Simulation summary

crystal; symmetry; system; functional; remark; result; experimental value
Ag2Mg3P2Te; P4/mmm, tetragonal; -; SCAN; doubtful: it includes the strain energy of another functional's geometry; energy of formation -0.3 eV per atom; -
ZrSr2O2Se2; I4/mmm, tetragonal; -; SevenNet-0 (machine-learned potential); -; "shear modulus (Hill average) 32.62 GPa; Young's modulus (Hill average) 84.04 GPa; elastic constant C11 163.6 GPa; elastic constant C12 71.00 GPa; elastic constant C13 23.85 GPa; elastic constant C33 83.31 GPa"; -
InAu2Ti; P4/mmm, tetragonal; -; PBEsol+SOC; -; "density of states within about 0.2 eV of the Fermi level 0.584 states/eV per atom; largest spin moment on one atom 0.605 μB; largest orbital moment on one atom, in size 0.029 μB"; -
Al8Ge; I4/mmm, tetragonal; -; HSE; without LO-TO splitting; top optical phonon 287 cm⁻¹; -
MoRe2Te6; C2/m, monoclinic; pressure: 4 GPa; r2SCAN+rVV10; -; theoretical band gap 0.0 eV; -
GaAl5N5As; P1, triclinic; -; DD-PBE0; -; theoretical smallest direct gap 2.230 eV; -
Ga6InP3As4; R3m, rhombohedral; +3% equibiaxial strain in (0001); GGA-PBEsol; -; "hole mass (harmonic mean over directions) 0.228 m_e; energy relative to the unstrained cell 18.57 meV/atom; mean in-plane stress, positive in tension 4.331 GPa"; -
Ga2S3; R-3m, rhombohedral; pressure: 4.5 GPa; HSE06+D3(BJ); -; theoretical smallest direct gap 1.331 eV; Ga2S3 (Cc) at ambient pressure: band gap = 3.2 eV